DFT results

crystal & space group & theory & absorption cross section per unit volume of a small sphere in water from 400 to 700 nm [μm²/μm³] & absorption cross section per unit volume of a small sphere in water from 700 to 1350 nm [μm²/μm³] \\
\hline
VEuF$_6$ & R$\bar{3}$ & r2SCAN+U & 0.53 & 0.38 \\